Calculated properties

[DFT-r2SCAN] monoclinic BeSrNaF5 (C2/c, monoclinic): heat of formation = -3.6 eV/atom
[r2SCAN+rVV10 shifted to the HSE06 gap] orthorhombic Bi2MgBa2 (Ibam, orthorhombic): long-wavelength limit of the optical refractive index n∞ = 3.18, optical permittivity ε_opt = 10.1, n(589 nm) = 4.03, zero-frequency electronic birefringence Δn(0) = 0.146, optical birefringence at 589 nm = 0.375, lowest photon energy with direct absorption coefficient α_dir ≥ 1 μm⁻¹ = 1.17 eV
[DFT-r2SCAN] orthorhombic InPdTi (Cmcm, orthorhombic): average Ti Bader charge = 1.14 e, average Pd Bader charge = -0.93 e, average In Bader charge = -0.21 e
[DFT-r2SCAN] YGaSn2 (P4/mmm): Y 4d electron count per atom (filled states) = 2.3, Y 4d-band center vs. EF (occupied states) = -2.84 eV, Ga 4s electron count per atom (filled states) = 1.4, Ga 4s-band center vs. EF (occupied states) = -5.50 eV, Ga 4p electron count per atom (filled states) = 1.9, Ga 4p-band center vs. EF (occupied states) = -3.32 eV
[DFT-HSE06] double perovskite NbScCa2O6: calculated direct band gap = 4.91 eV, calculated band gap with SOC = 4.89 eV
[DFT-r2SCAN] orthorhombic Zn3Cu2Sr (Cmcm, orthorhombic): absolute value of the nuclear quadrupole coupling constant of copper = 14.7 MHz, position of the highest-frequency peak in the copper NQR spectrum = 7.63 MHz
[r2SCAN+rVV10] FrCuUSe3 (Cmcm): spontaneous magnetization = 0.13 T
[r2SCAN shifted to the HSE06 gap] tetragonal Tc2LaNaO8 (I-4, tetragonal): calculated absorption threshold measured from the band-gap energy = 0.26 eV, lowest photon energy with direct absorption coefficient α_dir ≥ 10 μm⁻¹ = 1.88 eV, direct-transition absorption coefficient α(589 nm) = 0.66 per μm, photovoltaic efficiency limit of a 0.5 μm film from direct optical transitions = 19.6 %
[DFT-r2SCAN] orthorhombic Zn2AuLa6 (Fmmm, orthorhombic): La 5d electron count per atom (filled states) = 2.4, La 5d-band center vs. EF (occupied states) = -1.30 eV, La 4f electron count per atom (filled states) = 0.1, La 4f-band center vs. EF (occupied states) = -0.95 eV, Au 5d electron count per atom (filled states) = 9.5, Au 5d-band center vs. EF (occupied states) = -4.87 eV
[DFT-HSE06] rhombohedral Hg3AgSbO6 (R-3c, rhombohedral): calculated direct band gap = 2.14 eV, calculated band gap with SOC = 2.14 eV, calculated Eg^dir (with SOC) = 2.14 eV
[DFT-HSE06] tetragonal MnAg2F6 (P42/mnm, tetragonal): size of the largest magnetic moment inside any manganese atomic sphere = 2.61 μB
[DFT-r2SCAN] tetragonal Mg2Y3Ca (P4/mmm, tetragonal): mean Ca Bader volume = 20.4 Å3, mean Y Bader volume = 33.3 Å3, mean Mg Bader volume = 33.1 Å3